Computed values

Compound  Space group  Method  Result  measured
Sn  P4_32_12  DFT (r2SCAN)  E_form 0.09 eV per atom  Sn (grey, Fd-3m): formation enthalpy -2.1 kJ/mol (relative to white Sn)
TlCoMn3O8  R-3m  r²SCAN+rVV10  ρ 5.05 g cm⁻³; energy relative to the most stable decomposition products 30 meV/atom; cohesion energy 4.89 eV per atom  -
PbBiO2F  P4/nmm  DFT (r2SCAN)  volume per atom 18.4 Å^3/atom  -
BiMn2O2(PO4)  Cmc2_1  r²SCAN+U  E_form -2.15 eV per atom  -
Rb2NaTaS4  Fddd  DFT (r2SCAN)  computed bandgap energy 3.16 eV  -
TiTaNi6  P-6m2  DFT (r2SCAN)  E_form -0.39 eV per atom  -
MnVF5  C2/m  r²SCAN+U  ρ 3.51 g cm⁻³  -
RbKBe2As2  P-3m1  hybrid DFT (HSE06)  computed minimum direct band gap 1.64 eV  -
AlCl2F  Immm  r²SCAN+rVV10  magnetic moment 0.00 μ_B/atom  -
CrAu  P4/mmm  DFT-PBE  E_form 0.05 eV per atom  -
LuOI  P4/nmm  vdW-DF-cx  E_form -2.73 eV per atom  -
RaHfBr6  R-3  r²SCAN+rVV10  magnetic moment 0.00 μ_B/atom  -